DFT results

baddeleyite-type hafnium dioxide, Ta_Hf–Ba_Hf complex, total spin moment of 0 μB in the +1 charge state and 1 μB in the 0 charge state by DD-r2SCAN (remark: one charge is never the lowest (negative U); the host also self-traps holes; from an extrapolated curve; such barriers missed their lab check, and real ones can be far lower) → classical thermal barrier for hole capture from the 1D configuration-coordinate model, starting charge state 0 0.10 eV, Marcus-theory energy barrier to hole capture, initial charge 0 0.19 eV
wurtzite gallium(III) nitride in P6_3mc, no. 186, Va_Ga–Al_Ga complex, total spin moment of 3 μB in the 0 charge state and 2 μB in the -1 charge state by r2SCAN meta-GGA (remark: the spin is unsure; from an extrapolated curve; such barriers missed their lab check, and real ones can be far lower) → height of the crossing point above the initial-state minimum in the configuration coordinate diagram, electron capture at q = 0 1.04 eV
ZrSiO4 in I41/amd, F on O's site, net spin 1 μB at charge 0 and 0 μB at charge -1, in a metastable form at charge 0 by DD-r2SCAN (remark: one charge is never the lowest (negative U); such barriers missed their lab check, and real ones can be far lower) → height of the crossing point above the initial-state minimum in the configuration coordinate diagram, electron capture at q = 0 0.03 eV, Marcus activation energy for electron capture by the defect in charge state 0 0.01 eV, Marcus-theory energy barrier to hole capture, initial charge -1 1.80 eV
indium gallium zinc oxide in P2/m, no. 10, O_i–O_i complex, cation-ordered cell, M = 0 μB at charge 0, M = 1 μB at charge -1, metastable structure in charge state 0 by HSE06 hybrid DFT (remark: a lower electronic state was found; it has rearranged away from the named sites; one charge is never the lowest (negative U); the pair isn't bound at some charges; one vibration describes it poorly; such barriers missed their lab check, and real ones can be far lower) → classical thermal barrier for hole capture from the 1D configuration-coordinate model, starting charge state -1 0.10 eV
CaF2 in Fm-3m, interstitial F, net spin 0 μB at charge +1 and 1 μB at charge 0 by HSE06 hybrid DFT (remark: the spin is unsure; may be a broken-symmetry spin state; one vibration describes it poorly; such barriers missed their lab check, and real ones can be far lower) → classical thermal barrier for hole capture from the 1D configuration-coordinate model, starting charge state 0 0.24 eV, Marcus-theory energy barrier to hole capture, initial charge 0 0.22 eV
zinc-blende gallium(III) arsenide, Ta_Ga, total spin moment of 1 μB in the +1 charge state and 2 μB in the 0 charge state by r2SCAN meta-GGA (remark: such barriers missed their lab check, and real ones can be far lower) → height of the crossing point above the initial-state minimum in the configuration coordinate diagram, electron capture at q = +1 0.76 eV, Marcus activation energy for electron capture by the defect in charge state +1 0.76 eV, Marcus-theory energy barrier to hole capture, initial charge 0 0.24 eV
beta-Si3N4 in P63/m, Mg on Si's site next to Si on N's site, on the N site with 3 Si neighbours at a mean 1.74 Å, net spin 1 μB at charge +2 and 0 μB at charge +1, in a metastable form at charge +1 by HSE06 hybrid DFT (remark: it has rearranged away from the named sites; a lower electronic state was found; such barriers missed their lab check, and real ones can be far lower) → classical thermal barrier for hole capture from the 1D configuration-coordinate model, starting charge state +1 1.55 eV, Marcus-theory energy barrier to hole capture, initial charge +1 1.27 eV
α-quartz germanium oxide in P3_121, no. 152, Y_Ge, total spin moment of 1 μB in the 0 charge state and 0 μB in the -1 charge state by HSE06 hybrid DFT (remark: the same atoms are lower as another defect; the carrier changes its orbital on the way; one vibration describes it poorly; such barriers missed their lab check, and real ones can be far lower) → height of the crossing point above the initial-state minimum in the configuration coordinate diagram, electron capture at q = 0 1.06 eV, Marcus activation energy for electron capture by the defect in charge state 0 0.88 eV, Marcus-theory energy barrier to hole capture, initial charge -1 0.01 eV